{"compound": "gas-phase dissociative electron attachment e⁻ + Co(MeCp)(C4H6) → Co(C4H6)⁻ + MeCp", "system": "ligand: butadiene", "method": "PBE0-D3(BJ)//ωB97X-D3(BJ)", "remark": "not checked against measurements; the double hybrid and the other functionals disagree; a ground state's spin is unsure", "thermochemical threshold at 0 K [eV]": 3.17}
{"compound": "the gas-phase dissociative electron attachment e⁻ + SeMe(OSiMe3) → SeMe + OSiMe3⁻", "method": "B2GP-PLYP-D3(BJ)//ωB97X-D3(BJ)", "remark": "not checked against measurements", "thermochemical threshold at 0 K [eV]": -0.13}
{"compound": "the gas-phase dissociative ionization e⁻ + CoCp(NH3) → Co(NH3)⁺ + Cp + 2 e⁻", "method": "CCSD(T)//ωB97X-D3(BJ)", "remark": "not checked against measurements; some of this molecule's thresholds have a large triples correction", "thermochemical threshold at 0 K [eV]": 9.94}
{"compound": "reaction AsH2(NiPr2)(g) + e⁻ → AsH(NiPr2)(g) + H⁻(g)", "method": "PBE0-D3(BJ)//ωB97X-D3(BJ)", "remark": "not checked against measurements", "thermochemical threshold at 0 K [eV]": 2.06}
{"compound": "gas-phase dissociative electron attachment e⁻ + Zr(SiMe3)(OMe)3 → Zr(OMe)3 + SiMe3⁻", "method": "PBE0-D3(BJ)//ωB97X-D3(BJ)", "remark": "not checked against measurements", "thermochemical threshold at 0 K [eV]": 1.74}
{"compound": "the gas-phase ion-pair formation e⁻ + Sn(Me-amd)2 → Sn(Me-amd)⁺ + Me-amd⁻ + e⁻", "system": "Me-amd: N,N'-dimethylacetamidinato", "method": "B2GP-PLYP-D3(BJ)//ωB97X-D3(BJ)", "remark": "not checked against measurements", "thermochemical threshold at 0 K [eV]": 7.09}
{"compound": "gas-phase ion-pair formation e⁻ + P(OH)(OiPr)2 → P(OH)(OiPr)⁺ + OiPr⁻ + e⁻", "method": "ωB97M-V//ωB97X-D3(BJ)", "remark": "not checked against measurements", "thermochemical threshold at 0 K [eV]": 8.72}
{"compound": "the gas-phase dissociative electron attachment e⁻ + LaCl3(CO) → LaCl3⁻ + CO", "method": "CCSD(T)//ωB97X-D3(BJ)", "remark": "not checked against measurements", "thermochemical threshold at 0 K [eV]": -1.02}
{"compound": "gas-phase dissociative ionization e⁻ + CoCp(CO)(NCMe) → CoCp(CO) + MeCN⁺ + 2 e⁻", "system": "NCMe: acetonitrile", "method": "ωB97M-V//ωB97X-D3(BJ)", "remark": "not checked against measurements; the double hybrid and the other functionals disagree; a ground state's spin is unsure", "thermochemical threshold at 0 K [eV]": 12.23}
{"compound": "gas-phase dissociative electron attachment e⁻ + Ni(allyl)(hfac) → Ni(hfac) + allyl⁻", "system": "hfac: hexafluoroacetylacetonato", "method": "r2SCAN-D4//ωB97X-D3(BJ)", "remark": "not checked against measurements", "thermochemical threshold at 0 K [eV]": 2.54}
{"compound": "gas-phase dissociative ionization e⁻ + Pt(MeCp)HMe2 → Pt(MeCp)Me2 + H⁺ + 2 e⁻", "method": "PBE0-D3(BJ)//ωB97X-D3(BJ)", "remark": "not checked against measurements", "thermochemical threshold at 0 K [eV]": 16.41}
{"compound": "gas-phase dissociative electron attachment e⁻ + HfCl4(NCMe) → HfCl3(NCMe) + Cl⁻", "system": "NCMe: acetonitrile", "method": "B2GP-PLYP-D3(BJ)//ωB97X-D3(BJ)", "remark": "not checked against measurements", "thermochemical threshold at 0 K [eV]": 1.14}